Computed values

| formula | space group | system | experimental value | theory | remark | result |
|---|---|---|---|---|---|---|
| TiMnSb | P4/nmm | - | - | M11-L | - | density of states within about 0.2 eV of the Fermi level 0.471 states/eV per atom |
| Hf2Ta3Sb4 | Cm | - | - | PBEsol | - | density of states within about 0.2 eV of the Fermi level 0.570 states/eV per atom |
| ScFeC2 | Amm2 | under biaxial strain of +1.6% in the (001) plane | - | r2SCAN | - | density of states within about 0.2 eV of the Fermi level 0.467 states/eV per atom; mean Fermi velocity 2.629 10⁵ m/s; spin polarisation near the Fermi level -48.61 %; largest spin moment on one atom 1.717 μB |
| CePtIn2 | Cmcm | - | - | PBEsol | doubtful: the average over energy may be far from the value at the Fermi level itself, and can even change the other way | density of states within about 0.2 eV of the Fermi level 2.805 states/eV per atom |
| Mn2NbS4 | C2/m | keeping the Mn2VS4 lattice | - | PBEsol | - | density of states within about 0.2 eV of the Fermi level 0.639 states/eV per atom; spin polarisation near the Fermi level -18.61 %; largest spin moment on one atom 1.842 μB |
| CrCo4Ga3 | P4/mmm | - | - | r2SCAN | - | density of states within about 0.2 eV of the Fermi level 0.398 states/eV per atom; spin polarisation near the Fermi level 54.88 %; largest spin moment on one atom 1.793 μB |
| Co2Sn3 | P-3m1 | - | - | r2SCAN | - | density of states within about 0.2 eV of the Fermi level 0.454 states/eV per atom |
| Hf3Te2 | I4/mmm | - | - | vdW-DF2 | - | density of states within about 0.2 eV of the Fermi level 0.645 states/eV per atom |
| LuAg2 | P6/mmm | keeping the LuIn2 lattice | - | HSE06 | - | density of states within about 0.2 eV of the Fermi level 0.613 states/eV per atom; mean Fermi velocity 6.355 10⁵ m/s |
| MoRu3 | Pmm2 | - | - | SCAN | - | density of states within about 0.2 eV of the Fermi level 0.859 states/eV per atom; mean Fermi velocity 4.715 10⁵ m/s |
| UCo4Al | F-43m | - | - | rMS-RPBEl | - | density of states within about 0.2 eV of the Fermi level 1.186 states/eV per atom |
| CrRu3 | Pmmn | - | - | HISS | - | density of states within about 0.2 eV of the Fermi level 0.647 states/eV per atom |
| Ga3Al2PSb4 | R3m | uniaxial strain ∥ [11-20]: -3.6% | - | LDA | - | density of states within about 0.2 eV of the Fermi level 0.027 states/eV per atom |
| BaCaMnZn2As2O2 | I4mm | - | - | PBEsol | - | density of states within about 0.2 eV of the Fermi level 0.308 states/eV per atom; spin polarisation near the Fermi level -71.02 %; largest spin moment on one atom 3.788 μB |
| Nb2GaC | R3m | - | - | SOGGA11 | - | density of states within about 0.2 eV of the Fermi level 0.406 states/eV per atom; mean Fermi velocity 4.600 10⁵ m/s |
| Ag2CuIn2 | C2/m | - | - | PBEsol | - | density of states within about 0.2 eV of the Fermi level 0.301 states/eV per atom |
| Ca2Ag3Ga | R-3m | - | - | LDA | - | density of states within about 0.2 eV of the Fermi level 0.539 states/eV per atom |
| Ti3MoAl2 | P4/mmm | P = 4 GPa | - | PBEsol | - | density of states within about 0.2 eV of the Fermi level 0.645 states/eV per atom |
| TiVAs | P-62m | - | - | PBEsol+SOC | - | density of states within about 0.2 eV of the Fermi level 0.816 states/eV per atom; largest spin moment on one atom 1.000 μB; largest orbital moment on one atom, in size 0.002 μB |
| MnCo2Ni | P4/mmm | - | - | r2SCAN | doubtful: it relaxed to a cell whose proportions differ from the given one's by over 8% | density of states within about 0.2 eV of the Fermi level 0.848 states/eV per atom; mean Fermi velocity 3.403 10⁵ m/s; spin polarisation near the Fermi level -56.76 %; elastic constant C11 141.8 GPa; elastic constant C12 245.2 GPa; elastic constant C13 135.8 GPa |
| CoCuAl3 | I4mm | keeping the RuCuAl3 lattice | - | r2SCAN | - | density of states within about 0.2 eV of the Fermi level 0.192 states/eV per atom; spin polarisation near the Fermi level -3.62 %; largest spin moment on one atom 1.081 μB |
| MnRhCoGe | F-43m | uniaxial strain ∥ [111]: +2% | - | HSE06 | - | density of states within about 0.2 eV of the Fermi level 0.253 states/eV per atom; spin polarisation near the Fermi level 39.63 %; largest spin moment on one atom 3.871 μB |
| YPt7 | Fm-3m | - | - | r2SCAN | doubtful | density of states within about 0.2 eV of the Fermi level 0.954 states/eV per atom |
| Sr5CaMg4 | P4/mmm | - | - | PBEsol | - | density of states within about 0.2 eV of the Fermi level 0.980 states/eV per atom |
| SrMnGa | P4/nmm | - | - | r2SCAN | - | density of states within about 0.2 eV of the Fermi level 0.566 states/eV per atom; spin polarisation near the Fermi level 11.15 %; largest spin moment on one atom 3.770 μB |
| La3Ni2N3P2 | I4/mmm | - | - | r2SCAN | - | density of states within about 0.2 eV of the Fermi level 0.303 states/eV per atom |
| UReB3 | P63/mmc | under biaxial strain of +3.6% in the (0001) plane | - | PBEsol | - | density of states within about 0.2 eV of the Fermi level 0.823 states/eV per atom; energy relative to the unstrained cell 55.88 meV/atom; mean in-plane stress, positive in tension 20.89 GPa |
| CaCuFeGe2 | I-4m2 | - | - | LDA | not the ground state | density of states within about 0.2 eV of the Fermi level 0.754 states/eV per atom; spin polarisation near the Fermi level -28.77 %; largest spin moment on one atom 1.692 μB |
| V5Mo3 | P4/mmm | uniaxial strain ∥ [001]: +2.4% | - | rSCAN | - | density of states within about 0.2 eV of the Fermi level 1.052 states/eV per atom |
| Fe3Ni2 | P4/mmm | +0.8% uniaxial strain along [100] | unstrained Fe0.6Ni0.4 (alloy, Fm-3m): ordered moment = 2.44 μB (polycrystal, for Fe, 298 K, disordered, neutron scattering) | PBEsol | - | density of states within about 0.2 eV of the Fermi level 0.717 states/eV per atom; spin polarisation near the Fermi level -12.61 %; largest spin moment on one atom 2.532 μB; energy relative to the unstrained cell 0.811 meV/atom; uniaxial stress, positive in tension 2.478 GPa |
| TiNbZn4 | F-43m | -4.5% biaxial strain in the (001) plane | - | r2SCAN | - | density of states within about 0.2 eV of the Fermi level 0.883 states/eV per atom; energy relative to the unstrained cell 56.85 meV/atom; mean in-plane stress, positive in tension -14.47 GPa |
| NaTiHfTe4 | Cm | - | - | HSE06 | - | density of states within about 0.2 eV of the Fermi level 0.455 states/eV per atom |